Ir2PdSi2 (space group P4/mbm), (100) surface, 7.0 Å film by HSE06 → WF 4.98 eV
HgP2 (space group P4_32_12, tetragonal), (001) surface, 4.9 Å film by LDA → calculated direct band gap 1.639 eV